Within r²SCAN with spin–orbit coupling, RuTlTeO₆ (space group P312) is found to have a Ru orbital moment for magnetization along [−0.02 0 1] of -0.018 Bohr magnetons, an O orbital moment for magnetization along [−0.02 0 1] of 0.004 Bohr magnetons, a Ru orbital moment for magnetization along [1 0 0.02] of -0.009 Bohr magnetons and an O orbital moment for magnetization along [1 0 0.02] of 0.003 Bohr magnetons. B-type Sc₂O₃ (space group C2/m) was studied in DFT (r2SCAN), where its electron polaron mass equals 8.8 m0 and its polaron-renormalized hole effective mass equals 4.7 m0. Pt₉Rh₂Ru (space group P4/mmm) was studied in r²SCAN with spin–orbit coupling, where its m_orb(Ru) for M ∥ a equals 0.107 Bohr magnetons, its m_orb(Rh) for M ∥ a equals 0.017 Bohr magnetons, its m_orb(Ru) for M ∥ c equals 0.113 Bohr magnetons and its m_orb(Rh) for M ∥ c equals 0.016 Bohr magnetons. Within r²SCAN with HSE06 band edges, a Sn-on-Sr antisite defect (Sn_Sr) in orthorhombic SnSrO₃ (space group Pnma) (optimal growth conditions for forming the defect) (remark: further charges may be stable) is found to have a formation energy with the Fermi level at midgap of -0.08 eV. Within DFT (r2SCAN), OsTc (space group P-6m2) is found to have an EFG tensor eigenvalue V_zz for Os of -5.03 ×10²¹ V/m² and an electric field gradient asymmetry η at the osmium nucleus of 0.00. Fe₂K₃Br₈ (space group P-1) was studied in hybrid DFT (HSE06), where its maximum absolute site-projected moment within Fe spheres equals 4.04 Bohr magnetons and its maximum absolute site-projected moment within Br spheres equals 0.17 Bohr magnetons. Nb on W's site in Li2W2O7 (space group P-1) (site 2i at 0.19 0.95 0.84, in the growth that favours it most) was studied in r²SCAN with HSE06 band edges, where its formation energy with the Fermi level at midgap equals 0.93 eV. Within r²SCAN with spin–orbit coupling, Rh₂Ni₇Fe (space group P-1) is found to have a Fe orbital moment for magnetization along [−0.05 1 0.13] of 0.058 Bohr magnetons, a Rh orbital moment for magnetization along [−0.05 1 0.13] of 0.043 Bohr magnetons, a Fe orbital moment for magnetization along [1 0.30 0.04] of 0.057 Bohr magnetons and a Rh orbital moment for magnetization along [1 0.30 0.04] of 0.048 Bohr magnetons. Within DFT (r2SCAN), CaLa4Zn (space group P4/mmm) is found to have a Zn quadrupolar coupling constant C_Q (absolute value) of 4.56 MHz and a max. NQR freq. (Zn) of 1.33 MHz. Within r²SCAN+rVV10, a Ga₂AsP(001) [zincblende (100)]/Bi₂TeO₆(010) stack is found to have a shortest nearest-neighbour distance across the interface of 1.63 Å. Within r²SCAN+rVV10, 189Os Mössbauer spectroscopy of Os₂MnO₈ (space group P-1) is found to have an eQV_zz(Os) of -10.77 mm/s, an EFG tensor eigenvalue V_zz for Os of -15.1 ×10²¹ V/m² and an electric field gradient asymmetry η at the osmium nucleus of 0.34. Within r²SCAN with spin–orbit coupling, NiMnTeS (space group R3m) is found to have a m_orb(Ni) for M ∥ c of 0.029 Bohr magnetons, a m_orb(Mn) for M ∥ c of 0.012 Bohr magnetons, a m_orb(Te) for M ∥ c of 0.002 Bohr magnetons and a m_orb(Mn) for M ∥ a of 0.008 Bohr magnetons.